Calculated properties

- otherwise passivated Si(001)-(2×1):H surface, reaction F* + H* → HF(g) (recombinative desorption) at facing atoms of two dimer rows (Si-F and Si-H), 2.36 nm² supercell: HSE06-D3(BJ)//r²SCAN+rVV10 (remark: not checked against measurements) ΔE_rxn (to separated products) 3.20 eV, ΔE to the adsorbed products (before desorption) 3.19 eV, gaseous product desorption energy 0.01 eV
- the reaction Hf(NH2)Cp2* → Hf(NH2)(Cp)* + (Cp)* on Hf/N-terminated HfN(100): rev-vdW-DF2 (remark: this method puts whole depositions too far uphill) ΔE_rxn (species adsorbed separately) -0.45 eV
- N2O(a) → NO(a) + N(a) on the Rh(111) surface with a preadsorbed oxygen density of 9.9 atoms/nm², surface cell area 1.01 nm²: optB88-vdW//rev-vdW-DF2 (remark: not checked against measurements; the layer rearranges into a higher form than its reference, and a lower one may exist; the search may have missed a lower arrangement of the layer) ΔE_rxn (species adsorbed separately) 0.45 eV
- CH3OH* dissociation to CH3* + OH* on Ru(0001) with 0.6 p-cymene/nm² preadsorbed, 1.59 nm² cell, cymene: p-cymene: optB88-vdW//rev-vdW-DF2 (remark: not checked against measurements) ΔE_rxn (species adsorbed separately) -0.76 eV
- AlClF2(a) → AlClF(a) + F(a) on RuAl(110)-Al/Ru: RPBE//rev-vdW-DF2 (remark: this method puts whole depositions too far uphill) ΔE_rxn (species adsorbed separately) 0.58 eV
- the reaction CuI* + H* → Cu* + HI* on Al/Cu-terminated θ-CuAl2(101): r²SCAN+rVV10//rev-vdW-DF2 (remark: this method puts whole depositions too far uphill) ΔE_rxn (species adsorbed separately) 1.94 eV
- the reaction H2O2* → 2 OH* on Ir(111) precovered with 1.9 (MeCp) per nm², 1.61 nm² cell: RPBE//rev-vdW-DF2 (remark: not checked against measurements) ΔE_rxn (species adsorbed separately) -2.26 eV
- hydroxylated (0001) surface of α-Al2O3 with a bridging OH density of 15.3 nm⁻², etch step *Al + *OH + HF(g) + HF(g) → *Al-F + HF(g) + H2O(g) (HF turning OH into H2O, with a second HF as the proton's relay), 1.37 nm² surface cell: RPBE//r²SCAN+rVV10 (remark: not checked against measurements; a surface atom is also pulled from its site) ΔE_rxn (separated reactants → separated products) 0.87 eV, reaction energy to the adsorbed products, referenced to the separated reactants, excluding desorption -0.04 eV
- reaction Co(EtCp)* → Co(cyclo[C(CHCH3)CHCHCHCH])* + H* on Co/Si-terminated CoSi2(110): rev-vdW-DF2 (remark: this method puts whole depositions too far uphill; the surface itself rearranges) ΔE_rxn (species adsorbed separately) -0.08 eV
- otherwise clean Ge(001)-2×1 with an in-plane strain of −1.5%, reaction BH2* → BH* + H* (decomposition of an adsorbed fragment; the group's H moves to a surface Ge atom that is three or more bonds from its site, and its B atom bonds to a surface Ge atom that is two bonds from its site) at the two atoms of one dimer (Ge-BH2 and Ge-H), 2.48 nm² surface cell: r²SCAN+rVV10 (remark: not checked against measurements; a state with two lone dangling bonds may have a lower, spin-polarized form; the surface rearranged as it relaxed) reaction energy 0.37 eV
- the reaction HMe-amd* → Me-amd* + H* on Al-terminated NiAl(100), HMe-amd: N,N'-dimethylacetamidine, Me-amd: N,N'-dimethylacetamidinate: optB88-vdW//rev-vdW-DF2 (remark: not checked against measurements) ΔE_rxn (species adsorbed separately) -0.42 eV
- surface reaction CH3C(O)2CHC(CH2)O* + O* ⟶ CH3C(O)2CC(CH2)O* + OH* on the Mo(111) slab: optB88-vdW//rev-vdW-DF2 (remark: not checked against measurements) ΔE_rxn (species adsorbed separately) 0.62 eV
- reaction Ti(CH3)2Cp2* → Ti(CH2)(CH3)Cp2* + H* on N/Ti-terminated TiN(100): RPBE//rev-vdW-DF2 (remark: this method puts whole depositions too far uphill) ΔE_rxn (species adsorbed separately) 1.15 eV
- SiCl2CH3* dissociation to SiClCH3* and Cl* on C54-phase TiSi2(131) with mixed Si/Ti termination (indexed with a < b < c): RPBE//rev-vdW-DF2 (remark: not checked against measurements) ΔE_rxn (species adsorbed separately) -0.47 eV
- monoclinic HfO2(-111) bearing 2.3 terminal OH and 2.3 bridging OH per nm² (hydroxylated), reaction O-H* + O-ZrCl3* → (O)2ZrCl2* + HCl (later ligand exchange; following O-H* + ZrCl4 → O-ZrCl3* + HCl; the grafted Zr is bonded to two O and one OH of the surface), 1.31 nm² supercell: rev-vdW-DF2//r²SCAN+rVV10 (remark: not checked against measurements) ΔE_rxn (to separated products) 1.89 eV, best-site reaction energy to the separated products 1.75 eV, ΔE to the adsorbed products (before desorption) 1.33 eV, gaseous product desorption energy 0.56 eV
- reaction Mo((CH3)3CN)2(N(CH3)2)2* → Mo(CH3C(CH2)(CH3)N)((CH3)3CN)(N(CH3)2)2* + H* on Mo/Si-terminated tetragonal MoSi2(110): r²SCAN+rVV10//rev-vdW-DF2 (remark: this method puts whole depositions too far uphill) ΔE_rxn (species adsorbed separately) -0.09 eV
- the reaction Mo(PF3)4* → Mo(PF3)3* + PF3* on Si-terminated Mo5Si3(110): r²SCAN+rVV10//rev-vdW-DF2 (remark: this method puts whole depositions too far uphill) ΔE_rxn (species adsorbed separately) -1.08 eV
- a-SiO2 with 4.1 F atoms/nm², etch step (*O)SiF3 + CF2(g) → SiF3-CF2-*O (CF2 inserting into the Si-O back bond; once the site has reacted with 2 HF), initial bond lengths at the reacting Si: Si–F 1.56, 1.57 and 1.57, Si–O 1.60 Å, cleaved bond 1.60 Å, 1.45 nm² supercell: rev-vdW-DF2//r²SCAN+rVV10 (remark: not checked against measurements; an adsorbed atom ends beneath the surface; one patch of a glass that a learned potential made; one site of one small amorphous model; the surface is metastable, as it has a lower form) energy of reaction from isolated reactants to product at the most favorable site sampled -1.09 eV
- surface reaction CH3NC(CH3)O* + O* ⟶ CH3C(O)NCH2* + OH* on the Cu(111) slab: optB88-vdW//rev-vdW-DF2 (remark: not checked against measurements) ΔE_rxn (species adsorbed separately) 0.25 eV
- bare rutile SnO2(110), reaction Hf(NMe2)4 → Hf(NMe2)3* + NMe2* (dissociative adsorption), 1.29 nm² cell: HSE06-D3(BJ)//r²SCAN+rVV10 (remark: not checked against measurements; charge probably enters the slab's conduction band, so it's sensitive to the k-mesh and method; sensitive to the slab's thickness) reaction energy for the lowest-energy site found, from separated reactants to product -5.66 eV
- loss of one H atom from adsorbed CH2CHC to the surface, forming CHCHC* and H*, on Al-terminated Ni2Al3(10-11): r²SCAN+rVV10//rev-vdW-DF2 (remark: not checked against measurements) ΔE_rxn (species adsorbed separately) 0.02 eV
- CH3N* → CH3* + N* on Al/Cu-terminated η2-CuAl(001) (axes b < c < a): RPBE//rev-vdW-DF2 (remark: not checked against measurements) ΔE_rxn (species adsorbed separately) -0.17 eV